DFT results

With MACE-MPA-0 (machine-learned potential), we obtain for trigonal Al3InGa4O12 (P-3m1) a volume of 10.6 Å³/atom.
With PBE+D3(BJ), we obtain for In2SeS (R3m) a volume of 27.4 Å³/atom.